Pb₂NdAl₃O₈ (space group No. 224) / r²SCAN / density-of-states mass of conduction electrons 1.8 m_0 / effective conduction band density of states (300 K) 5.9e+19 cm^-3 / energy separation between the two lowest conduction bands 0.00 eV / hole effective mass 2.9 m_0 / valence band DOS mass 6.5 m_0 / hole effective density of states (Nv) at 300 K 4.1e+20 cm^-3
HgGaF6 (space group P-1) / r²SCAN / density-of-states mass of conduction electrons 4.3 m_0 / effective conduction band density of states (300 K) 2.3e+20 cm^-3 / energy offset of the next same-spin conduction band 4.61 eV / energy of the opposite-spin conduction band minimum above the CBM 3.51 eV / hole effective mass 4.9 m_0 / valence band DOS mass 9.3 m_0
HgVF₆ (space group No. 148) / r²SCAN / density-of-states mass of conduction electrons 3.7 m_0 / effective conduction band density of states (300 K) 1.8e+20 cm^-3 / energy offset of the next same-spin conduction band 0.11 eV / valence band DOS mass 28 m_0 / hole effective density of states (Nv) at 300 K 3.7e+21 cm^-3 / energy offset ΔE to the next same-spin valence band 2.11 eV
C₈H₁₅ClFNO₄ (space group No. 2) / r2SCAN+rVV10 / density-of-states mass of conduction electrons 11 m_0 / effective conduction band density of states (300 K) 8.6e+20 cm^-3 / energy separation between the two lowest conduction bands 0.15 eV / hole effective mass 19 m_0 / valence band DOS mass 14 m_0 / hole effective density of states (Nv) at 300 K 1.4e+21 cm^-3
La₂HgS₄ (space group No. 12) / r2SCAN+rVV10 / density-of-states mass of conduction electrons 1.6 m_0 / effective conduction band density of states (300 K) 5.2e+19 cm^-3 / energy separation between the two lowest conduction bands 0.68 eV / hole effective mass 2.3 m_0 / valence band DOS mass 5.4 m_0 / hole effective density of states (Nv) at 300 K 3.2e+20 cm^-3
Na₃Cd₂FeO₆ (space group No. 12) / r2SCAN+U / density-of-states mass of conduction electrons 3.9 m_0 / effective conduction band density of states (300 K) 1.9e+20 cm^-3 / energy offset of the next same-spin conduction band 0.13 eV / hole effective mass 5.1 m_0 / valence band DOS mass 8.5 m_0 / hole effective density of states (Nv) at 300 K 6.2e+20 cm^-3
CsScTeSe (space group No. 160) / r2SCAN+rVV10 / density-of-states mass of conduction electrons 1.7 m_0 / effective conduction band density of states (300 K) 5.8e+19 cm^-3 / energy separation between the two lowest conduction bands 1.24 eV / hole effective mass 0.59 m_0 / valence band DOS mass 2.5 m_0 / hole effective density of states (Nv) at 300 K 9.7e+19 cm^-3
Rb3UNp2Se6 (space group C2/m) / r2SCAN+rVV10 / density-of-states mass of conduction electrons 0.68 m_0 / effective conduction band density of states (300 K) 1.4e+19 cm^-3 / energy offset of the next same-spin conduction band 0.23 eV / energy of the opposite-spin conduction band minimum above the CBM 0.49 eV / hole effective mass 2.0 m_0 / valence band DOS mass 1.8 m_0
CsK₂WF₆ (space group No. 14) / r2SCAN+U / density-of-states mass of conduction electrons 0.35 m_0 / effective conduction band density of states (300 K) 5.2e+18 cm^-3 / energy offset of the next same-spin conduction band 1.23 eV / energy of the opposite-spin conduction band minimum above the CBM 0.18 eV / valence band DOS mass 18 m_0 / hole effective density of states (Nv) at 300 K 1.9e+21 cm^-3
Ca₄SnS₅ (space group No. 79) / r²SCAN / density-of-states mass of conduction electrons 1.1 m_0 / effective conduction band density of states (300 K) 2.7e+19 cm^-3 / energy separation between the two lowest conduction bands 0.47 eV / hole effective mass 0.35 m_0 / valence band DOS mass 3.1 m_0 / hole effective density of states (Nv) at 300 K 1.4e+20 cm^-3
MgFeO(PO₄) (space group No. 9) / r2SCAN+U / density-of-states mass of conduction electrons 40 m_0 / effective conduction band density of states (300 K) 6.4e+21 cm^-3 / energy offset of the next same-spin conduction band 0.00 eV / hole effective mass 2.5 m_0 / valence band DOS mass 7.7 m_0 / hole effective density of states (Nv) at 300 K 5.4e+20 cm^-3
cadmium pyrotantalate (space group No. 227) / r²SCAN / density-of-states mass of conduction electrons 0.35 m_0 / effective conduction band density of states (300 K) 5.1e+18 cm^-3 / energy separation between the two lowest conduction bands 1.54 eV / hole effective mass 2.1 m_0 / valence band DOS mass 14 m_0 / hole effective density of states (Nv) at 300 K 1.3e+21 cm^-3
neodymium aluminum borate (space group No. 15) / r²SCAN / density-of-states mass of conduction electrons 3.0 m_0 / effective conduction band density of states (300 K) 1.3e+20 cm^-3 / energy separation between the two lowest conduction bands 0.43 eV / hole effective mass 5.0 m_0 / valence band DOS mass 5.9 m_0 / hole effective density of states (Nv) at 300 K 3.6e+20 cm^-3
orthorhombic lithium copper vanadate / r²SCAN / density-of-states mass of conduction electrons 14 m_0 / effective conduction band density of states (300 K) 1.4e+21 cm^-3 / energy offset of the next same-spin conduction band 0.01 eV / hole effective mass 3.2 m_0 / valence band DOS mass 2.9 m_0 / hole effective density of states (Nv) at 300 K 1.2e+20 cm^-3
KNa₂Pu₂O₇ (space group No. 63) / r²SCAN / density-of-states mass of conduction electrons 3.0 m_0 / effective conduction band density of states (300 K) 1.3e+20 cm^-3 / energy offset of the next same-spin conduction band 0.00 eV / energy of the opposite-spin conduction band minimum above the CBM 0.76 eV / hole effective mass 4.5 m_0 / valence band DOS mass 4.8 m_0
CsGdW2O8 (space group P-3m1) / r²SCAN / density-of-states mass of conduction electrons 1.5 m_0 / effective conduction band density of states (300 K) 4.5e+19 cm^-3 / energy offset of the next same-spin conduction band 0.00 eV / energy of the opposite-spin conduction band minimum above the CBM 0.20 eV / hole effective mass 7.3 m_0 / valence band DOS mass 15 m_0
CsAlP₂Se₇ (space group No. 5) / r2SCAN+rVV10 / density-of-states mass of conduction electrons 0.90 m_0 / effective conduction band density of states (300 K) 2.1e+19 cm^-3 / energy separation between the two lowest conduction bands 0.51 eV / hole effective mass 1.4 m_0 / valence band DOS mass 2.8 m_0 / hole effective density of states (Nv) at 300 K 1.2e+20 cm^-3
Cs₂ReI₂Cl₄ (space group No. 139) / r2SCAN+rVV10 / density-of-states mass of conduction electrons 13 m_0 / effective conduction band density of states (300 K) 1.1e+21 cm^-3 / energy offset of the next same-spin conduction band 0.00 eV / hole effective mass 3.0 m_0 / valence band DOS mass 4.0 m_0 / hole effective density of states (Nv) at 300 K 2e+20 cm^-3
LiCrSi₂O₆ pyroxene (space group No. 15) / r2SCAN+U / density-of-states mass of conduction electrons 9.6 m_0 / effective conduction band density of states (300 K) 7.5e+20 cm^-3 / energy offset of the next same-spin conduction band 0.00 eV / hole effective mass 14 m_0 / valence band DOS mass 14 m_0 / hole effective density of states (Nv) at 300 K 1.4e+21 cm^-3
α-praseodymium metaborate / r²SCAN / density-of-states mass of conduction electrons 5.3 m_0 / effective conduction band density of states (300 K) 3e+20 cm^-3 / energy separation between the two lowest conduction bands 0.29 eV / hole effective mass 2.5 m_0 / valence band DOS mass 4.2 m_0 / hole effective density of states (Nv) at 300 K 2.2e+20 cm^-3
Ba₂Ti₂F₁₁ (space group No. 154) / r2SCAN+U / density-of-states mass of conduction electrons 20 m_0 / effective conduction band density of states (300 K) 2.3e+21 cm^-3 / energy offset of the next same-spin conduction band 0.00 eV / energy of the opposite-spin conduction band minimum above the CBM 1.34 eV / valence band DOS mass 16 m_0 / hole effective density of states (Nv) at 300 K 1.5e+21 cm^-3
caesium phosphate (space group No. 62) / r²SCAN / density-of-states mass of conduction electrons 0.59 m_0 / effective conduction band density of states (300 K) 1.1e+19 cm^-3 / energy separation between the two lowest conduction bands 0.36 eV / hole effective mass 7.5 m_0 / valence band DOS mass 6.2 m_0 / hole effective density of states (Nv) at 300 K 3.8e+20 cm^-3
Ca₂TiSn₂O₈ (space group No. 12) / r²SCAN / density-of-states mass of conduction electrons 0.80 m_0 / effective conduction band density of states (300 K) 1.8e+19 cm^-3 / energy separation between the two lowest conduction bands 0.70 eV / hole effective mass 3.1 m_0 / valence band DOS mass 6.0 m_0 / hole effective density of states (Nv) at 300 K 3.7e+20 cm^-3
Cd(NO3)2·4H2O (space group Fdd2) / r2SCAN+rVV10 / density-of-states mass of conduction electrons 17 m_0 / effective conduction band density of states (300 K) 1.8e+21 cm^-3 / energy separation between the two lowest conduction bands 0.00 eV / hole effective mass 25 m_0 / valence band DOS mass 16 m_0 / hole effective density of states (Nv) at 300 K 1.6e+21 cm^-3
Na₂CuBe₂O₄ (space group No. 12) / r²SCAN / density-of-states mass of conduction electrons 18 m_0 / effective conduction band density of states (300 K) 2e+21 cm^-3 / energy offset of the next same-spin conduction band 0.01 eV / hole effective mass 15 m_0 / valence band DOS mass 15 m_0 / hole effective density of states (Nv) at 300 K 1.4e+21 cm^-3
AgFeBr₄ (space group No. 112) / r2SCAN+U+rVV10 / density-of-states mass of conduction electrons 20 m_0 / effective conduction band density of states (300 K) 2.3e+21 cm^-3 / energy offset of the next same-spin conduction band 0.00 eV / hole effective mass 3.5 m_0 / valence band DOS mass 3.4 m_0 / hole effective density of states (Nv) at 300 K 1.6e+20 cm^-3
MgCd₄O₅ (space group No. 82) / r²SCAN / density-of-states mass of conduction electrons 0.16 m_0 / effective conduction band density of states (300 K) 1.6e+18 cm^-3 / hole effective mass 2.3 m_0 / valence band DOS mass 4.6 m_0 / hole effective density of states (Nv) at 300 K 2.5e+20 cm^-3 / energy separation between the two highest valence bands 0.00 eV
LiLaPH (space group P4/nmm) / r²SCAN / density-of-states mass of conduction electrons 0.63 m_0 / effective conduction band density of states (300 K) 1.2e+19 cm^-3 / energy separation between the two lowest conduction bands 1.08 eV / hole effective mass 0.75 m_0 / valence band DOS mass 1.6 m_0 / hole effective density of states (Nv) at 300 K 5e+19 cm^-3
Cs₂PdI₂Cl₂ (space group No. 25) / r2SCAN+rVV10 / density-of-states mass of conduction electrons 1.6 m_0 / effective conduction band density of states (300 K) 4.9e+19 cm^-3 / energy separation between the two lowest conduction bands 3.50 eV / hole effective mass 3.5 m_0 / valence band DOS mass 6.5 m_0 / hole effective density of states (Nv) at 300 K 4.2e+20 cm^-3
Fe₂SeS₃ (space group No. 6) / r²SCAN / density-of-states mass of conduction electrons 2.7 m_0 / effective conduction band density of states (300 K) 1.1e+20 cm^-3 / energy separation between the two lowest conduction bands 0.03 eV / hole effective mass 1.0 m_0 / valence band DOS mass 1.6 m_0 / hole effective density of states (Nv) at 300 K 5.1e+19 cm^-3
Sr₇CaRh₂O₁₂ (space group No. 155) / r²SCAN / density-of-states mass of conduction electrons 5.6 m_0 / effective conduction band density of states (300 K) 3.4e+20 cm^-3 / energy offset of the next same-spin conduction band 0.00 eV / energy of the opposite-spin conduction band minimum above the CBM 2.29 eV / hole effective mass 2.8 m_0 / valence band DOS mass 3.7 m_0
FrVOCl₄ (space group No. 5) / r2SCAN+U+rVV10 / density-of-states mass of conduction electrons 6.7 m_0 / effective conduction band density of states (300 K) 4.3e+20 cm^-3 / energy separation between the two lowest conduction bands 1.27 eV / hole effective mass 3.5 m_0 / valence band DOS mass 7.5 m_0 / hole effective density of states (Nv) at 300 K 5.1e+20 cm^-3